We ran r2SCAN shifted to the HSE06 gap on palmierite-type strontium orthophosphate and found that its photon energy hν at the 1 per micron onset of direct absorption is 7.85 eV, its calculated E_onset − E_g is 0.41 eV, its photon energy hν at the 10 per micron onset of direct absorption is 8.07 eV, its linear absorption coefficient (direct transitions, 589 nm) is 0.00 per μm and its ideal PCE at 0.5 μm absorber thickness (direct transitions only) is 0.0 %.
When RbTaWO6 (Imma, #74) is calculated with r2SCAN shifted to the HSE06 gap, the photon energy hν at the 1 per micron onset of direct absorption is 4.42 eV, the calculated E_onset − E_g is 0.19 eV, the photon energy hν at the 10 per micron onset of direct absorption is 4.73 eV, the linear absorption coefficient (direct transitions, 589 nm) is 0.00 per μm and the ideal PCE at 0.5 μm absorber thickness (direct transitions only) is 0.0 %.